Simulation summary

Compound & System & Theory & Remark & ³¹P principal hyperfine coupling constant (smallest in magnitude) [MHz] & Middle principal phosphorus-31 HFC value by magnitude [MHz] & ³¹P HFC A$_{zz}$ (principal value of largest magnitude) [MHz] \\
\hline
zincblende gallium(III) phosphide & S–S complex (S$_\text{P}$–S$_\text{P}$), charge +1, spin 1/2, about C2v symmetry, nucleus: P with 4 Ga at 2.36 Å, 5.97 Å from the atom with the most spin, mean of 4 alike & HSE06 & this charge is never the stable one; the isotropic part lacks core polarization & 36.2 & 37.1 & 43.5 \\